intermetallic PtPdCo4 (F-43m) was studied in PBEsol, where its N(E) within ~0.4 eV of E_F equals 1.333 states/eV per atom, its spin polarization near E_F equals -78.51 %, its Voigt–Reuss–Hill shear modulus equals 83.09 GPa, its E_Hill equals 222.5 GPa, its C11 equals 318.4 GPa and its C12 equals 185.4 GPa.
the titanium telluride TiTe2 (Pbcn) was studied in r2SCAN+SOC, where its N(E) within ~0.4 eV of E_F equals 0.585 states/eV per atom.
intermetallic Ta6Cr2MoCo3 (Immm) was studied in r2SCAN+rVV10, where its N(E) within ~0.4 eV of E_F equals 0.548 states/eV per atom, its spin polarization near E_F equals 44.06 % and its max. atomic spin moment m_s equals 1.398 μB.
Within PBEsol, intermetallic Ir4PdAuZn6 (I4/mmm) is found to have a N(E) within ~0.4 eV of E_F of 0.495 states/eV per atom, a Voigt–Reuss–Hill shear modulus of 77.58 GPa, an E_Hill of 206.7 GPa, a frequency of the highest optical mode at Γ in the computed cell of 239.6 cm-1, a ν_VRH of 0.332 and a longitudinal sound velocity v_l (polycrystalline) of 4.566 km s⁻¹.
La3SbBiAs (C2/c) was studied in PBEsol, where its N(E) within ~0.4 eV of E_F equals 0.219 states/eV per atom, its frequency of the highest optical mode at Γ in the computed cell equals 148.7 cm-1 and its mixing enthalpy with respect to Immm La3SbAs2 and Immm La3SbBi2 equals 14.82 meV/atom.
TiCoNi (Imma) was studied in r2SCAN (remark: doubtful), where its N(E) within ~0.4 eV of E_F equals 1.049 states/eV per atom, its spin polarization near E_F equals -32.82 %, its frequency of the highest optical mode at Γ in the computed cell equals 393.8 cm-1 and its max. atomic spin moment m_s equals 1.463 μB.
the cadmium copper oxide Cd2Cu5O7 (R3m) was studied in r2SCAN, where its N(E) within ~0.4 eV of E_F equals 0.859 states/eV per atom.
Within HISS, the hafnium tantalum niobium nitride HfTa2Nb3N6 (P-6m2) is found to have a N(E) within ~0.4 eV of E_F of 0.126 states/eV per atom.
Within LDA, Rh2BaGeP (Fmm2) is found to have a N(E) within ~0.4 eV of E_F of 0.488 states/eV per atom.
Within HISS, intermetallic CaY2Ag2Au (I4mm) is found to have a N(E) within ~0.4 eV of E_F of 0.530 states/eV per atom.
NiSn4 (Fmmm) was studied in rev-vdW-DF2, where its N(E) within ~0.4 eV of E_F equals 0.486 states/eV per atom.
intermetallic YCdIn2 (C2/m) was studied in PBEsol, where its N(E) within ~0.4 eV of E_F equals 0.371 states/eV per atom and its frequency of the highest optical mode at Γ in the computed cell equals 176.3 cm-1.
Within HSE06, the gallium zirconium nitride GaZrN2 (C2/m) is found to have a N(E) within ~0.4 eV of E_F of 0.204 states/eV per atom.
Within HSE06, CuGe2Sb3 (Cm) is found to have a N(E) within ~0.4 eV of E_F of 0.104 states/eV per atom.
Within LDA, the titanium manganese germanide Ti7MnGe4 (C2/m) is found to have a N(E) within ~0.4 eV of E_F of 0.731 states/eV per atom.
Within WC, intermetallic NiAl5 (I4/mcm) is found to have a N(E) within ~0.4 eV of E_F of 0.283 states/eV per atom.